DFT results

According to r2SCAN, YSc₃InN₅ (Imm2, No. 44) has a volume of 12.4 Å³ per atom.
At the r2SCAN level, PbSrHfTiO₆ (F4̄3m, No. 216) shows a volume of 13.0 Å³ per atom.